At the hybrid DFT (HSE06) level, Sc2TiO5 (Cmc2_1) (temperature: 300) shows a lattice thermal conductivity in its best direction at 300 K by the Boltzmann equation in HSE06 of 9.81 W/(m K), a mean lattice thermal conductivity with one isotope of each element at 300 K by the Boltzmann equation in HSE06 of 9.13 W/(m K), a share of the heat-carrying phonons' scattering that is by four-phonon collisions at 300 K by the Boltzmann equation in HSE06 of 7.7 %, a free path beyond which half of the heat is carried at 300 K by the Boltzmann equation in HSE06 of 49.5 nm, a lattice thermal conductivity along a at 300 K by the Boltzmann equation in HSE06 of 9.81 W/(m K) and a lattice thermal conductivity along b at 300 K by the Boltzmann equation in HSE06 of 8.00 W/(m K).
According to hybrid DFT (HSE06), MgZn4O5 (P3m1) has a lattice thermal conductivity in its best direction at 300 K by the Boltzmann equation in HSE06 of 40.88 W/(m K).